DFT results

| crystal | space group | method | formation energy [eV/atom] | observed |
|---|---|---|---|---|
| YAu3Zn2 | Cmmm | r2SCAN | -0.54 | - |
| rhombohedral BeS | R3m | HSE06+D3 | -1.21 | BeS (F-43m): formation enthalpy = -55.8 kcal/mol (298 K) |
| tetragonal Ba₃MnO₄ | P-42₁c | r2SCAN+U | -2.54 | - |
| rhombohedral NaNdSe₂ | R-3m | r2SCAN+rVV10 | -1.96 | - |
| calcite-type AlBO3 | R-3c | r2SCANh | -2.98 | - |
| Pt3(NH3)2(As2)3 | P21/c | rev-vdW-DF2 | -0.32 | - |
| KSr7V4O16TeBr | P1 | r2SCAN | -2.92 | - |
| Sr2MgCdAs2Se | P2/m | r2SCAN | -1.38 | - |
| NiZr8As4Te8 | R3m | r2SCAN | -1.13 | - |
| cubic MgPd₂Al | Fm-3m | r2SCAN | -0.83 | - |
| trigonal Zr₁₁N₁₂ | P-3m1 | r2SCAN | -1.85 | - |
| monoclinic K₄Ba₈SbAs₃O₄ | Pm | r2SCAN+rVV10 | -1.72 | - |
| triclinic Cs₃InNb₄W₄O₂₄ | P1 | r2SCAN+U | -2.56 | - |
| hexagonal ScMgTi₂Al₃ | P-6m2 | r2SCAN | -0.26 | - |
| rhombohedral Ag₃₁Cu(SO₄)₈Te₈ | R3 | r2SCAN | -0.75 | - |
| monoclinic Pd₅Te | C2/m | r2SCAN | -0.18 | - |